{"compound": "Ca₂BeN₂", "space_group": "I4/mmm", "method": "r²SCAN", "largest normal-mode wavenumber at the simulation cell's Brillouin-zone center [cm^-1]": 1229}
{"compound": "BaWS4", "space_group": "I41/amd", "method": "PET-MAD-S 1.6 (machine-learned potential)", "Voigt–Reuss–Hill shear modulus [GPa]": 9.26, "VRH-averaged elastic modulus E [GPa]": 24.93, "c11 [GPa]": 50.01, "c12 [GPa]": 6.79, "c13 [GPa]": 15.73, "c33 [GPa]": 75.30}
{"compound": "Sn₇S₂Se₂Te₃", "space_group": "C2/m", "method": "MACE-MPA-0 (machine-learned potential)", "volume [Å³ per atom]": 29.2}
{"compound": "SrV2O6", "space_group": "C2/m", "system": "+1.6% biaxial strain in the (010) plane", "method": "r2SCAN+D3(BJ)", "min. optical phonon freq. at Γ (imag. as negative) [cm^-1]": 85.31, "orientationally averaged electronic relative permittivity εr,∞": 4.511, "direction-averaged n(0)": 2.124}
{"compound": "CsBaBi", "space_group": "P4/nmm", "method": "GGA-PBEsol", "largest normal-mode wavenumber at the simulation cell's Brillouin-zone center [cm^-1]": 105.1}
{"compound": "In2Ge2Ga2TeSe5", "space_group": "Amm2", "method": "HISS", "average DOS within approximately ±0.4 eV of the Fermi level [states/eV per atom]": 0.216}
{"compound": "TiTa2W3N6", "space_group": "P3m1", "method": "optB88-vdW", "average DOS within approximately ±0.4 eV of the Fermi level [states/eV per atom]": 0.383}
{"compound": "CoB", "space_group": "Pnma", "system": "strained +4.5% in shear between [001] and [010]", "method": "GGA-PBEsol", "min. optical phonon freq. at Γ (imag. as negative) [cm^-1]": 199.8}
{"compound": "Li₂Nb₂Se₃S", "space_group": "P3m1", "system": "-3% [112̄0] uniaxial strain", "method": "HSE", "computed smallest valence-to-conduction band gap at the same k-point [eV]": 1.672, "strain energy [meV/atom]": 8.463, "uniaxial stress (tension positive) [GPa]": -5.372}
{"compound": "LaPtGe₃", "space_group": "I4mm", "method": "r2SCAN+SOC", "computed Eg [eV]": 0.00}
{"compound": "ordered InZr₀.₅Ti₀.₅", "space_group": "P4mm", "method": "PET-OMAD-S (machine-learned potential)", "remark": "without LO-TO splitting", "highest Γ-point phonon frequency [cm^-1]": 218}
{"compound": "HfCu₃S₄", "space_group": "P4̄3m", "method": "PET-MAD-S 1.6 (machine-learned potential)", "heat of formation [eV atom⁻¹]": -0.72}